DFT results

B3LYP predicts that monoclinic MgZn3O4 (Cm, No. 8) has a static k value of 7.9.

r²SCAN+rVV10 gives SrRhAl4 (Pmma) a shear modulus of 48 GPa and a modulus of elasticity of 116 GPa.